Calculated properties

Q: What does ωB97X-D3(BJ) give for MoOF4 + N2H4 → Mo(NH2NH)(OH)F4 (addition, gas phase)?
A: The H–N distance in the product (broken bond) is 4.05 Å.